Computed values

| compound | symmetry | theory | bulk modulus [GPa] | observed |
|---|---|---|---|---|
| ZrN (zirconium nitride) | P6$_{3}$/mmc | r2SCAN meta-GGA | 259 | ZrN (cubic rocksalt, Fm-3m): bulk modulus 249 GPa |